Simulation summary

L10 FeNi, uniaxially strained by +2.4% along [001] by PBEsol → average lateral strain -0.865 %
Ti₂Co₅NiAl₄ in I4/mmm, #139, uniaxially strained by +1% along [001] by r2SCAN → average lateral strain -0.383 %
Hf₈NiPd in P4/mmm, #123, uniaxially strained by +2% along [110] by r2SCAN → average lateral strain -0.745 %
TiPdAu in I4mm, #107, uniaxially strained by -1% along [110] by r2SCAN → average lateral strain 0.262 %
Sr₂RhCdN in P4/mmm, #123, uniaxially strained by -2% along [001] by r2SCAN → average lateral strain 0.688 %
Mn₂Cl₂BrI in R3m, #160, uniaxially strained by +0.5% along [0001] by r2SCAN+rVV10 → average lateral strain -0.060 %
ZrMnZn3Hg in R3m, +0.8% uniaxial strain along [0001] by PBEsol → average lateral strain -0.195 %
beta-silicon nitride, uniaxially strained by -0.8% along [0001] by PBEsol → average lateral strain 0.155 %
ZrIr₂Au in P4/mmm, #123, uniaxially strained by +2% along [001] by r2SCAN → average lateral strain -0.667 %
In6N5As in P31m, -2.4% uniaxial strain along [11-20] by r2SCAN → average lateral strain 0.749 %
Nb3Mn5Co3Zn in P3m1, -0.75% uniaxial strain along [0001] by PBEsol → average lateral strain 0.232 %
CsBe₄As₃ in P4/mmm, #123, uniaxially strained by +3% along [001] by HSE06 → average lateral strain -0.390 %
Cd₃Be₂Se₄Te in R3m, #160, uniaxially strained by +2% along [0001] by HSE06 → average lateral strain -0.641 %
AlGaN2 in P3m1, -2.4% uniaxial strain along [0001] by PBEsol → average lateral strain 0.515 %
FeNi₉Cu₂ in P4/mmm, #123, uniaxially strained by -2.4% along [001] by r2SCAN → average lateral strain 0.973 %
B11 TiAu in P4/nmm, #129, uniaxially strained by -1.6% along [001] by r2SCAN → average lateral strain 0.631 %
Ge2As2Te5 in P-3m1, +1% uniaxial strain along [0001] by r2SCAN+rVV10 → average lateral strain -0.174 %
KRhSe₂ in R-3m, #166, uniaxially strained by -2% along [0001] by HSE06 → average lateral strain 0.415 %
1T-palladium diselenide, uniaxially strained by +2.4% along [0001] by r2SCAN → average lateral strain -0.360 %
W₅Mo₄ in I4/mmm, #139, uniaxially strained by +1.5% along [110] by r2SCAN → average lateral strain -0.425 %
Sr₂Pd₃ZnGe₄ in P-4m2, #115, uniaxially strained by -0.5% along [001] by r2SCAN → average lateral strain 0.197 %
Zr₅Al₃ in I4/mcm, #140, uniaxially strained by -1.5% along [001] by r2SCAN → average lateral strain 0.343 %
SnSi₅C₆ in R3, #146, uniaxially strained by -2% along [0001] by r2SCAN → average lateral strain 0.207 %
Co2RuNi2Al5 in P4mm, -1.5% uniaxial strain along [001] by PBEsol → average lateral strain 0.440 %